At the PBEsol level, a tungsten-for-gallium substitution in chalcopyrite CGSe (1 in 8) shows a net spin moment of the cell of 1.074 μB and a largest spin moment on one atom of 0.596 μB.
At the SOGGA level, La₂Pt₂SbP (space group P3m1) shows a density of states within about 0.2 eV of the Fermi level of 0.443 states/eV per atom.
According to PBEsol, Ta₂Ru₃Al (space group P4/mmm) has a density of states within about 0.2 eV of the Fermi level of 0.775 states/eV per atom.
At the PBEsol level, a Ca₂MgO₃(100) slab (space group Immm) (9.7 Å film) shows a surface energy of 1.68 J/m².
At the SevenNet-l3i5+D3(BJ) (machine-learned potential) level, Cd₂Ga₈P₈SeS (space group Pm) shows a shear modulus (Hill average) of 31.06 GPa, a Young's modulus (Hill average) of 81.61 GPa, a highest zone-centre vibration of the computed cell of 343.4 cm⁻¹, an energy of mixing from CdGa4P4S and CdGa4P4Se in the R3m structure of 0.055 meV/atom, a Poisson's ratio (Hill average) of 0.314 and a longitudinal speed of sound in a polycrystal of 5.070 km/s.
According to PBEsol, a neutral manganese-site vacancy in TiMnO₄ (space group P2₁/c) (36-atom cell, from the pure elements) has a defect formation energy of 8.63 eV.
At the r2SCAN level, Ag₄Hg₂Ge₂PS₇ (space group Imm2) (close pair) shows an interaction energy of the pair (negative for attraction) of 0.119 eV.
At the PBEsol level, RbTlI₂ (space group R3m) shows a theoretical band gap of 2.71 eV.
At the LDA level, a neutral Sb vacancy (next to 4 Ga) in Ga5Al2As5Sb2 (space group Cm) (42-atom cell, from the pure elements) (remark: doubtful: it includes the strain energy of another functional's geometry) shows a defect formation energy of 2.59 eV.
According to r2SCAN+SOC, an Au₈Ge(110) slab (space group I4/mmm) (18.5 Å film) has a work function of 4.96 eV.
According to PET-MAD-S 1.6 (machine-learned potential), AuHf (space group P4/nmm) has a volume of 19.3 Å³ per atom.
At the HSE06 level, In2Al3As5 (space group Cm) shows a volume of 25.0 Å³ per atom.
According to PBEsol, a neutral Pt vacancy in ScPt2Ag (space group I4/mmm) (32-atom cell) has a density of states within about 0.4 eV of the Fermi level of 0.386 states/eV per atom.
According to HISS, a CdHg₂S₃(100) slab (space group Imm2) (12.4 Å film) (remark: doubtful: it includes the strain energy of another functional's geometry) has a surface energy of 0.31 J/m².
At the HSE03 level, La₃Ni₂N₃Sb₂ (space group I4/mmm) shows a volume of 18.1 Å³ per atom.
At the HISS level, FeIr₂Pt (space group I4̄m2) shows a theoretical band gap of 0.00 eV.